Computed values

Q: What does r²SCAN+U shifted to the HSE06 gap give for Bi4CoFe3O12 (bismuth cobalt iron oxide) (space group P1, no. 1)?
A: The direct optical absorption onset E_onset at 1 μm⁻¹ is 3.28 eV, the computed optical absorption onset relative to E_g is 0.25 eV, the direct optical absorption onset E_onset at 10 μm⁻¹ is 3.47 eV, the direct optical absorption coefficient α at λ = 589 nm is 0.00 per μm and the limiting efficiency of a 0.5-micrometre-thick solar cell based on the direct absorption spectrum is 2.1 %.

Task: estimate the r²SCAN shifted to the HSE06 gap result for RbBiO2 (space group C2/c).
Answer: direct optical absorption onset E_onset at 1 μm⁻¹ 3.74 eV, computed optical absorption onset relative to E_g 0.68 eV, direct optical absorption onset E_onset at 10 μm⁻¹ 4.24 eV, direct optical absorption coefficient α at λ = 589 nm 0.00 per μm and limiting efficiency of a 0.5-micrometre-thick solar cell based on the direct absorption spectrum 1.3 %

Q: What does r²SCAN+rVV10 shifted to the HSE06 gap give for Cs2MgBr4 (space group P21/m)?
A: The direct optical absorption onset E_onset at 1 μm⁻¹ is 5.68 eV, the computed optical absorption onset relative to E_g is 0.29 eV, the direct optical absorption onset E_onset at 10 μm⁻¹ is 6.59 eV, the direct optical absorption coefficient α at λ = 589 nm is 0.00 per μm and the limiting efficiency of a 0.5-micrometre-thick solar cell based on the direct absorption spectrum is 0.0 %.

Task: estimate the r²SCAN+U shifted to the HSE06 gap result for CaFeSi2O6 (space group P-1, no. 2).
Answer: direct optical absorption onset E_onset at 1 μm⁻¹ 4.88 eV, computed optical absorption onset relative to E_g 1.25 eV, direct optical absorption onset E_onset at 10 μm⁻¹ 6.89 eV, direct optical absorption coefficient α at λ = 589 nm 0.00 per μm and limiting efficiency of a 0.5-micrometre-thick solar cell based on the direct absorption spectrum 0.0 %

Q: What does r²SCAN shifted to the HSE06 gap give for BaHf(PO4)2 (space group P-3m1)?
A: The direct optical absorption onset E_onset at 1 μm⁻¹ is 6.38 eV, the computed optical absorption onset relative to E_g is 0.12 eV, the direct optical absorption onset E_onset at 10 μm⁻¹ is 7.02 eV, the direct optical absorption coefficient α at λ = 589 nm is 0.00 per μm and the limiting efficiency of a 0.5-micrometre-thick solar cell based on the direct absorption spectrum is 0.0 %.

Q: What does r²SCAN shifted to the HSE06 gap give for 2H-CuScO2 (space group P63/mmc)?
A: The direct optical absorption onset E_onset at 1 μm⁻¹ is 3.74 eV, the computed optical absorption onset relative to E_g is 0.08 eV, the direct optical absorption onset E_onset at 10 μm⁻¹ is 3.81 eV, the direct optical absorption coefficient α at λ = 589 nm is 0.00 per μm and the limiting efficiency of a 0.5-micrometre-thick solar cell based on the direct absorption spectrum is 0.4 %.

Q: What does r²SCAN+U shifted to the HSE06 gap give for CoGa2F9 (cobalt gallium fluoride) (space group C2/m, no. 12)?
A: The direct optical absorption onset E_onset at 1 μm⁻¹ is 4.70 eV, the computed optical absorption onset relative to E_g is 0.57 eV, the direct optical absorption onset E_onset at 10 μm⁻¹ is 4.93 eV, the direct optical absorption coefficient α at λ = 589 nm is 0.00 per μm and the limiting efficiency of a 0.5-micrometre-thick solar cell based on the direct absorption spectrum is 0.0 %.

Q: What does r²SCAN+rVV10 shifted to the HSE06 gap give for C14H15ClN2OPd (space group P-1, no. 2)?
A: The direct optical absorption onset E_onset at 1 μm⁻¹ is 3.59 eV, the computed optical absorption onset relative to E_g is 0.00 eV, the direct optical absorption onset E_onset at 10 μm⁻¹ is 3.86 eV, the direct optical absorption coefficient α at λ = 589 nm is 0.00 per μm and the limiting efficiency of a 0.5-micrometre-thick solar cell based on the direct absorption spectrum is 0.9 %.